{"formula": "Cs₂K₂OsO₄", "sg": "No. 12", "xc": "AM05", "remark": "doubtful: the gap is so narrow that the bands may be inverted", "electron effective mass m* [mₑ]": 1.89}
{"formula": "ordered CaSe₀.₈Te₀.₂", "sg": "No. 87", "xc": "r²SCAN", "remark": "doubtful", "electron effective mass m* [mₑ]": 0.39}
{"formula": "CuAg₃Sb₄S₈", "sg": "No. 6", "xc": "r²SCAN", "electron effective mass m* [mₑ]": 0.38}
{"formula": "SrCa₅Se₆", "sg": "No. 189", "xc": "PBEsol", "electron effective mass m* [mₑ]": 0.49}